Simulation summary

## amorphous InGaZnO4 of low density (4.75 g/cm³), Zn atom (bonded to 4 O at 1.91 to 2.12 Å), defect-free, quenched sample 6
r2SCAN results
remark: such values missed their lab check; a learned potential made the glass; the sign means little, as η is near 1
C_Q(⁶⁷Zn): -25.4 MHz
electric-field-gradient (EFG) asymmetry η: 0.96

## amorphous In-Ga-Zn-O (In:Ga:Zn = 1:3:2), Zn atom (with a share of the trapped electrons; neighbours O at 1.95, 2.08 and 2.08 Å; nearest metal Ga at 2.38 Å; 2.48 Å from the defect) at interstitial H (charge -1; as a hydroxyl; nearest metals Zn at 2.4 Å, Zn at 2.5 Å, Ga at 2.5 Å, Zn at 2.8 Å and In at 3.1 Å)
LAK on r2SCAN geometries results
remark: such values missed their lab check; a learned potential made the glass; metals trap two of the electrons, and in HSE06 such forms are almost never as stable as charge +1; includes a lasting rearrangement of the glass
C_Q(⁶⁷Zn): 35.9 MHz
electric-field-gradient (EFG) asymmetry η: 0.12